| Crystal | Space group | Theory | Result |
|---|---|---|---|
| CrNi4Zn3 | P4/mmm, No. 123 | DFT (r2SCAN) | density of states at the Fermi level 0.55 per eV per atom |
| VCoNiZn | P4mm | DFT (r2SCAN) | size of the Co NMR quadrupolar coupling C_Q 3.83 MHz; max. NQR freq. (Co) 0.820 MHz; main component V_zz of the EFG tensor at Ni -2.52 ×10²¹ V/m²; quadrupole asymmetry parameter for nickel 0.00; size of the Ni NMR quadrupolar coupling C_Q 9.85 MHz; max. NQR freq. (Ni) 4.93 MHz |
| C14H16N2 | P21/c, No. 14 | r²SCAN+rVV10 | ΔE(VB1–VB2) 0.00 eV |
| MnPd6As | P4/mmm | DFT (r2SCAN) | ħω_p (intraband, unscreened) 3.95 eV; unscreened plasma energy (minimum over polarisation directions) 3.77 eV; −Re(ε)/Im(ε) at a wavelength of 633 nm 0.05; α_s (opaque sample) 36 %; visible light transmission (VLT) through a 10 nm film 15 %; bandwidth of hyperbolic dispersion 0.00 eV |
| KGdFeO3 | Cmcm, No. 63 | r²SCAN+U | size of the Gd NMR quadrupolar coupling C_Q 680 MHz; max. NQR freq. (Gd) 343 MHz; main component V_zz of the EFG tensor at Fe -5.49 ×10²¹ V/m²; quadrupole asymmetry parameter for iron 0.52 |
| post-perovskite CaIrO3 | - | DFT (r2SCAN) | ħω_p (intraband, unscreened) 1.53 eV; unscreened plasma energy (minimum over polarisation directions) 0.14 eV; energy of the lowest plasmon mode 1.01 eV; interband threshold energy E_ib 0.47 eV; transparency window width above the plasmon energy 0.00 eV; α_s (opaque sample) 76 % |
| C14H18O3 | P1 | DFT (r2SCAN) | r2SCAN band gap before spin-orbit correction 4.44 eV |
| Nd3Pt4 | R-3, No. 148 | DFT (r2SCAN) | formation energy -1.2 eV/atom |
| KScGeBr6 | P-31c, No. 163 | r²SCAN+rVV10 | electron effective mass 40.00 m_e |
| Hf4CoP | P4/mcc, No. 124 | DFT (r2SCAN) | real permittivity ε′ at 633 nm -0.36; imaginary part of the dielectric function at 633 nm 17 |
| C15 HoIr2 | - | DFT (r2SCAN) | nearest-neighbour Ir–Ir distance 2.65 Å; nearest-neighbour bond length d(Ho–Ir) 3.11 Å |
| Cr6AlGe | Pm-3, No. 200 | DFT (r2SCAN) | number of 3d electrons per chromium atom in filled states 5.1; centre of gravity of the occupied Cr 3d states with respect to the Fermi energy -2.27 eV; number of 3p electrons per aluminum atom in filled states 2.5; centre of gravity of the occupied Al 3p states with respect to the Fermi energy -3.22 eV; number of 4s electrons per germanium atom in filled states 1.3; centre of gravity of the occupied Ge 4s states with respect to the Fermi energy -10.01 eV |
| La4Pt2Au | I41/amd, No. 141 | DFT (r2SCAN) | orbital-resolved DOS at E_F for La 5d (eV⁻¹ per La atom) 1.30; orbital-resolved DOS at E_F for La 4f (eV⁻¹ per La atom) 0.15; orbital-resolved DOS at E_F for Pt 5d (eV⁻¹ per Pt atom) 0.13; orbital-resolved DOS at E_F for Au 5d (eV⁻¹ per Au atom) 0.067 |
| La2Pt4Zn3Sn | P-4m2, No. 115 | DFT (r2SCAN) | real permittivity ε′ at 633 nm -4.0; imaginary part of the dielectric function at 633 nm 14 |
| NaMo6Cl13 | P-1 | r²SCAN+U+rVV10 | formation energy -1.0 eV/atom |
| KTl3In2I6 | C2/m, No. 12 | r²SCAN+rVV10 | number of 3p electrons per potassium atom in filled states 6.0; K 3p-band center vs. VBM (occupied states) -13.71 eV; number of 6s electrons per thallium atom in filled states 2.0; Tl 6s-band center vs. VBM (occupied states) -4.62 eV; number of 6p electrons per thallium atom in filled states 0.9; number of 5s electrons per indium atom in filled states 1.9 |
| Ba2Bi | Pnma | r²SCAN+rVV10 | net magnetic moment μ 0.3 μB/atom |
| RuSbAs | P21/c, No. 14 | r²SCAN shifted to the HSE06 gap | calculated onset energy in excess of the band gap E_g 0.47 eV; direct-transition absorption onset at α = 10 × 10⁴ cm⁻¹ 1.47 eV; direct absorption coefficient at 589 nm 22 per μm; ideal solar cell efficiency η (thickness L = 0.5 μm, direct absorption) 16.4 % |
| ordered Ni2Ga0.5Al0.5 | C2/m, No. 12 | DFT (r2SCAN) | real permittivity ε′ at 633 nm -6.4; imaginary part of the dielectric function at 633 nm 13 |
| Sc2S3-type Yb2Se3 | - | r²SCAN+rVV10 | net magnetic moment μ 0.0 μB/atom |
| TiTa6Mo5 | Cmmm | DFT (r2SCAN) | atomic volume 17 Å³ per atom |
| CaPd2Zn4 | P42/mnm, No. 136 | DFT (r2SCAN) | orbital-resolved DOS at E_F for Ca 3d (eV⁻¹ per Ca atom) 0.29; orbital-resolved DOS at E_F for Pd 4d (eV⁻¹ per Pd atom) 0.13; orbital-resolved DOS at E_F for Zn 3d (eV⁻¹ per Zn atom) 0.007 |
| Y2ZnAl2 | Immm, No. 71 | DFT (r2SCAN) | volume-specific absorption cross-section σ_abs/V of a small sphere in H₂O (400–700 nm) 18 μm²/μm³; volume-specific absorption cross-section σ_abs/V of a small sphere in H₂O (700–1350 nm) 5.4 μm²/μm³ |
| CsNaAg2Po2 | P-3m1 | r²SCAN+rVV10 | electron eff. mass (ab plane) 0.048 m_e; electron effective mass along [001] 0.14 m_e |